DFT results

formula	symmetry	system	theory	remark	result
InAl2P3	Cc	Al vacancy, site 4a at 0.0 0.25 0.5, in the growth that favours it most	r²SCAN with HSE06 band edges	-	defect formation energy ΔH_D,q (q = +1, E_F = E_V) 1.73 eV; defect formation energy ΔH_D,q (q = -2, E_F = E_V) 6.05 eV; defect formation energy ΔH_D,q (q = -3, E_F = E_V) 7.66 eV
CaBi6V4O20	P-1, No. 2	Bi vacancy (Vac_Bi), Wyckoff position 2i (0.35, 0.13, 0.52), at the chemical potential limit that most favours the defect	r²SCAN with HSE06 band edges	-	defect formation energy ΔH_D,q (q = +2, E_F = E_V) 2.19 eV; defect formation energy ΔH_D,q (q = 0, E_F = E_V) 5.05 eV; defect formation energy ΔH_D,q (q = -1, E_F = E_V) 6.12 eV; defect formation energy ΔH_D,q (q = -3, E_F = E_V) 7.70 eV
Cu2CdSnTe2S2	Fmm2, No. 42	Cu vacancy (V_Cu), in the growth regime where the defect forms most readily	r²SCAN+rVV10 with HSE06 band edges	-	defect formation energy ΔH_D,q (q = 0, E_F = E_V) 0.45 eV; defect formation energy ΔH_D,q (q = -1, E_F = E_V) 0.48 eV
gold sesquioxide (Au2O3)	Fdd2, No. 43	Li in an interstitial position (Li_i), in equilibrium with the host's decomposition products	r²SCAN with HSE06 band edges	further charges may be stable	defect formation energy ΔH_D,q (q = +1, E_F = E_V) -0.06 eV
wurtzite-stannite Cu2HgSiSe4	-	antisite Cu on the Si sublattice (Cu_Si), in the growth regime where the defect forms most readily	r²SCAN with HSE06 band edges	further charges may be stable	defect formation energy ΔH_D,q (q = -2, E_F = E_V) 2.46 eV; defect formation energy ΔH_D,q (q = -3, E_F = E_V) 3.95 eV
rhombohedral SbI3	R-3	Al on Sb's site, in equilibrium with the phases into which the crystal would decompose	r²SCAN+rVV10 with HSE06 band edges	further charges may be stable	defect formation energy ΔH_D,q (q = 0, E_F = E_V) 0.28 eV; defect formation energy ΔH_D,q (q = -1, E_F = E_V) 2.61 eV; defect formation energy ΔH_D,q (q = -2, E_F = E_V) 5.09 eV
BiCuS2	Pnma	interstitial Cu, in the growth that favours it most	r²SCAN+rVV10 with HSE06 band edges	-	defect formation energy ΔH_D,q (q = +1, E_F = E_V) -0.01 eV; defect formation energy ΔH_D,q (q = 0, E_F = E_V) 1.27 eV; defect formation energy ΔH_D,q (q = -1, E_F = E_V) 3.02 eV
Ba(PF6)F	P-1	K on Ba's site, in the growth that favours it most	r²SCAN with HSE06 band edges	further charges may be stable	defect formation energy ΔH_D,q (q = +1, E_F = E_V) 1.15 eV; defect formation energy ΔH_D,q (q = 0, E_F = E_V) 0.47 eV; defect formation energy ΔH_D,q (q = -1, E_F = E_V) 3.27 eV
β-carborundum	-	As on the Si site (As_Si), in the growth regime where the defect forms most readily	r²SCAN with HSE06 band edges	further charges may be stable	defect formation energy ΔH_D,q (q = +1, E_F = E_V) 0.05 eV; defect formation energy ΔH_D,q (q = 0, E_F = E_V) 2.24 eV
MgInAlTe4	I-4, No. 82	antisite In on the Al sublattice (In_Al), in the growth regime where the defect forms most readily	r²SCAN+rVV10 with HSE06 band edges	-	defect formation energy ΔH_D,q (q = 0, E_F = E_V) 0.02 eV
BaAu2SnS4	C2221, No. 20	F on the S site (F_S), 8c position, (x, y, z) = (0.22, 0.32, 0.01), growth chemical potentials minimizing the defect's E_form	r²SCAN+rVV10 with HSE06 band edges	further charges may be stable	defect formation energy ΔH_D,q (q = +1, E_F = E_V) 1.93 eV; defect formation energy ΔH_D,q (q = 0, E_F = E_V) 2.52 eV; defect formation energy ΔH_D,q (q = -1, E_F = E_V) 2.97 eV
ilmenite-type ZnSnO3	R-3	Zn vacancy, in the growth that favours it most	r²SCAN with HSE06 band edges	-	defect formation energy ΔH_D,q (q = +4, E_F = E_V) 1.87 eV; defect formation energy ΔH_D,q (q = +3, E_F = E_V) 2.00 eV; defect formation energy ΔH_D,q (q = +2, E_F = E_V) 2.77 eV; defect formation energy ΔH_D,q (q = 0, E_F = E_V) 5.00 eV; defect formation energy ΔH_D,q (q = -1, E_F = E_V) 5.99 eV; defect formation energy ΔH_D,q (q = -2, E_F = E_V) 7.41 eV